crystal, system, functional, remark, quadrupole coupling C_Q of ⁷¹Ga [MHz], field-gradient asymmetry η
amorphous InGaZnO4 generated with a cooling rate of 3 K/ps, "Ga atom (with a share of the trapped electrons; neighbours O at 1.86 and 1.87 Å; nearest metal Ga at 2.56 Å; 3.53 Å from the defect) at an O vacancy holding one H (charge -1; as H on metal; the missing O was bonded to 1 Ga and 2 Zn; nearest metals Ga at 1.8 Å, Zn at 2.0 Å, Zn at 2.7 Å, Ga at 3.0 Å and Ga at 3.3 Å)", LAK on r2SCAN geometries, "such values missed their lab check; a learned potential made the glass; metals trap two of the electrons, and in HSE06 such forms are almost never as stable as charge +1; includes a lasting rearrangement of the glass", 51.9, 0.47